[PBEsol] MoNiCuAl (P4mm), +2% biaxial strain in the (100) plane: density of states N(E) averaged over approximately E_F ± 0.2 eV = 0.527 states/eV per atom, average Fermi velocity = 4.654 10⁵ m/s, strain energy E_s = 8.504 meV per atom, average in-plane normal stress (+ tensile, − compressive) = 5.434 GPa
[PBEsol] rhombohedral Mo3Ti (No. 166), (11-20) biaxial strain, ε_∥ = +3%, ε_⊥ = 0: density of states N(E) averaged over approximately E_F ± 0.2 eV = 0.863 states/eV per atom, average Fermi velocity = 4.960 10⁵ m/s, strain energy E_s = 40.11 meV per atom, average in-plane normal stress (+ tensile, − compressive) = 13.53 GPa
[PBEsol] Ni3AgCuGa3 (Pmm2), at 8 GPa: density of states N(E) averaged over approximately E_F ± 0.2 eV = 0.464 states/eV per atom
[PBEsol] trigonal Bi2SrSe6 (No. 162): density of states N(E) averaged over approximately E_F ± 0.2 eV = 0.506 states/eV per atom